- Li3CuFe2O6 (C2/m): Boltzmann equation in r²SCAN+U coherence fraction κ_C/κ_L at 300 K (r2SCAN+U, BTE) 7.35 %, mean relative phonon linewidth at 300 K (BTE, r2SCAN+U) 3.04 %
- Hg1 Rh4 Y3 (R3̄m), (101̄1)-oriented surface: r2SCAN vacuum work function 3.61 eV
- Cd2 Te3 Zn1 (Cc): strained cells' levels (r²SCAN, without spin-orbit coupling) valence-band deformation potential 2.1 eV
- Cd3 In1 Na4 (P4̄m2): r2SCAN calculated band gap 0.00 eV
- Bi3 S6 Sb1 (P2₁/m), (101)-oriented surface: r²SCAN+rVV10 surface energy per unit area 0.34 J/m2
- Hf2Bi (C2/m), no spin: r²SCAN+rVV10 mass density 13.71 g/cm³, cohesive energy per atom 5.48 eV/atom, Fermi-level density of states 0.637 per eV per atom
- WGeAs (C2/m): r2SCAN upshift of the highest-wavenumber Raman line at 1% compressive linear strain 16.7 1/cm
- Hf1 Zr1 (P6̄m2), (101̄2)-oriented surface: r2SCAN surface energy per unit area 1.98 J/m2
- N8 Y5 Zr3 (R3̄m): r2SCAN G-modulus 150 GPa, Young's modulus 361 GPa
- BaAs (P-62m): r2SCAN maximum directional lattice thermal conductivity at 300 K from the Boltzmann transport equation with r2SCAN 2.23 W/(m K)
- Li2Cd5O5 (Amm2), (104) surface: r2SCAN surface energy per unit area 0.94 J/m2
- N2 W1 Y1 (Pnma): r2SCAN G-modulus 160 GPa, Young's modulus 394 GPa
- As1 Ni1 O3 (P1̄): r²SCAN+U cell volume per atom 11.9 Å3/atom
- Hf5N2 (C2/c): r²SCAN, from the optical spectrum plasma frequency of the Drude term 2.25 eV
- Al1 Cu1 Mg2 Se4 (I4̄): r2SCAN net magnetic moment μ 0.00 μB per atom
- Mn1 Th3 (Cmcm), (023)-oriented surface: r2SCAN vacuum work function 3.30 eV